Crystal	Symmetry	System	Method	Remark	Total magnetic moment per atom [μB per atom]
Rb<sub>4</sub>IrO<sub>4</sub>(010) surface	C2/m	6.5 Å film	r2SCAN	doubtful: two programs disagree under PBEsol	0.33